First-principles data

Compound, Symmetry, Theory, Electron effective mass [m₀]
CaCuTeO5, C2/c, r²SCAN, 5.80
orthorhombic Ba3TaP3O, Pnma, r2SCAN+rVV10, 0.96
trigonal Rb2ZrF6, P-3m1, r²SCAN, 7.50
rhombohedral Rb2K2ZnSb2, R-3m, r2SCAN+rVV10, 0.26
rhombohedral Na4ZnNp3N8, R-3m, r²SCAN, 3.60
monoclinic C9H13NO6S, P21, r2SCAN+rVV10, 19.00
Li3Cr2TiS6, C2/m, r²SCAN, 1.70
monoclinic Na2InAsTe4, P2/m, r2SCAN+rVV10, 0.28
monoclinic Na2Cu2US4, C2/m, r²SCAN, 10.00
tetragonal Ba2PaSe2S2, I4/mmm, r2SCAN+rVV10, 8.00
RaEuZr2O6, P4/mmm, r²SCAN, 0.53
triclinic AgHgI2, P-1, r2SCAN+rVV10, 0.81
monoclinic Bi2InS4F, C2/m, r²SCAN, 0.88
C19H13CoNO5, C2/c, r2SCAN+rVV10, 2.40
TlCdAsCl6, P312, r2SCAN+rVV10, 1.30
triclinic TlHg2MnCl8, P-1, r2SCAN+U+rVV10, 10.00
NaCaAlCl6, P312, r2SCAN+rVV10, 0.52
CsBr2F, P4/mmm, r2SCAN+rVV10, 0.43
monoclinic NaTbP4O12, P21/c, r²SCAN, 0.56
monoclinic NaAg2ICl8, P2/m, r2SCAN+rVV10, 8.00
hexagonal ZnMoN2, P63/mmc, r²SCAN, 0.55
rhombohedral Li3Tl(NO3)4, R32, r²SCAN, 8.50
FrSc5S8, C2/m, r²SCAN, 1.30
orthorhombic TlLa2AgS4, Cmcm, r2SCAN+rVV10, 0.97
hexagonal BaGeO3, P-62m, r²SCAN, 0.43
rhombohedral CaZr(SO4)3, R3c, r²SCAN, 4.90
orthorhombic CaCrO4, Cmcm, r²SCAN, 4.90
C12H14I2N2O8, P-1, r2SCAN+rVV10, 3.80
monoclinic ZnMnCr2F8, C2/m, r2SCAN+U, 0.59
orthorhombic LiAgSnBr4, Imma, r2SCAN+rVV10, 0.55
monoclinic Na3SnSi3O9F, C2/m, r²SCAN, 0.54
Rb2H2Se, C2/c, r2SCAN+rVV10, 0.70